Si(100)-(2×1), with one H on each dimer atom, then modified (added HF: 3.4 per nm²), recoil ejection of H from the surface, kick along the outward normal to the H atom, which has 1 H-Si bond to the surface and lies 1.92 Å below the highest atom, 1.18 nm² cell at 0 K | r²SCAN+rVV10 on r²SCAN geometries (remark: the same calculation in r2SCAN missed its lab check on differences between elements' cohesive energies) | frozen-atom removal energy (to take neutral H far away with every atom frozen) 3.52 eV
amorphous HfO₂ loaded with 10.0 nm⁻² HCl, starting from the bare surface, recoil ejection of HCl from the surface, kick along the outward normal to the group HCl as a whole, which has no covalent bonds to the surface and whose Cl lies 1.31 Å below the highest atom, 1.19 nm² cell at 0 K | r2SCAN meta-GGA (remark: not checked against measurements; a learned potential made the glass) | frozen-atom removal energy (to take neutral HCl far away with every atom frozen) 0.39 eV
initially bare Mo(110), then modified (added S: 4.8 per nm²), recoil ejection of MoS from the surface, kick along the outward normal to the group MoS as a whole with ligands that it shared with its neighbours, which has 10 Mo-Mo, 1 Mo-S and 2 S-Mo bonds to the surface and whose Mo lies 1.74 Å below the highest atom, 0.84 nm² cell at 0 K | PBEsol on r²SCAN geometries (remark: the same calculation in r2SCAN missed its lab check on differences between elements' cohesive energies) | frozen-atom removal energy (to take neutral MoS far away with every atom frozen) 11.73 eV
initially clean TiN(100) surface with O added to a coverage of 5.6 × 10¹⁴ cm⁻², recoil ejection of TiO2 from the surface, kick along the outward normal to the group TiO2 as a whole with ligands that it shared with its neighbours, which has 2 Ti-N and 2 O-Ti bonds to the surface and whose Ti lies 1.04 Å below the highest atom, 0.71 nm² cell at 0 K | RPBE on r²SCAN geometries (remark: not checked against measurements) | frozen-atom removal energy (to take neutral TiO2 far away with every atom frozen) 9.87 eV
α-quartz SiO2(10-10) with 7.6 vicinal silanols per nm², recoil ejection of O from the surface, kick along the outward normal to the O atom, which has 2 O-Si bonds to the surface and lies 1.12 Å below the highest atom, 1.31 nm² cell at 0 K | r2SCAN meta-GGA (remark: not checked against measurements) | frozen-atom removal energy (to take neutral O far away with every atom frozen) 9.49 eV
Si₀.₅Ge₀.₅(100)-(2×1) with one H on each dimer atom, then O added at 6.5 per nm², recoil ejection of SiH from the surface, kick along the outward normal to the group SiH as a whole, which has 3 Si-O bonds to the surface and whose Si lies 1.21 Å below the highest atom, 1.22 nm² cell at 0 K | HSE06 on r²SCAN geometries (remark: not checked against measurements) | frozen-atom removal energy (to take neutral SiH far away with every atom frozen) 14.69 eV
hydroxylated alpha-Al₂O₃(0001) (15.3 bridging OH/nm²), recoil ejection of Al from the surface, kick along the outward normal to the Al atom, which has 6 Al-O bonds to the surface and lies 1.76 Å below the highest atom, 1.37 nm² cell at 0 K | r2SCAN meta-GGA (remark: not checked against measurements) | frozen-atom removal energy (to take neutral Al far away with every atom frozen) 17.38 eV
bare β-Si3N4(10-10), recoil ejection of N from the surface, kick along the outward normal to the N atom, which has 3 N-Si bonds to the surface and lies 0.02 Å below the highest atom, 1.32 nm² cell at 0 K | RPBE on r²SCAN geometries (remark: not checked against measurements) | frozen-atom removal energy (to take neutral N far away with every atom frozen) 9.24 eV